the first transition state in the aqueous cleavage of the Hf-N bond of HfF3-NH2 (a cluster model of the oxidised surface of a nitride of Hf) by HF2⁻, 3 further explicit waters, etchant at 1 mol/L, a path on which the metal first binds the new group; at this point: Hf-F forms and H transfer by B3LYP-D4/C-PCM → Hf–N distance to the leaving group 2.373 Å, absolute value of the imaginary frequency 123 cm⁻¹, r(Hf–F, forming) 2.826 Å, ∠(incoming group···central atom–leaving group) 64 deg